Benchmark for Eu4Ti3O10 (I4/mmm)

### Lattice constant c
| source | value | notes |
|---|---|---|
| PBE+U | 28.27 Å | calculated |
| measured | 28.1 Å | Sr4Ti3O10 type |

### Lattice constant a
| source | value | notes |
|---|---|---|
| PBE+U | 3.942 Å | calculated |
| measured | 3.9 Å | Sr4Ti3O10 type |